When F-doped Σ9 (114)[11̄0] symmetric tilt grain boundary of fcc Rh (on a Rh site at a distance of 1.1 Å from the grain boundary plane, 1 solute atom per 1.23 nm² of boundary) is calculated with r²SCAN (remark: this method missed its lab check), the energy change on moving the solute from a substitutional site in bulk Rh to the segregation site is -0.67 eV.